1. hexagonal ScB3O6 (space group P6_3/m, No. 176): HSE06 hybrid DFT calculated bandgap 5.81 eV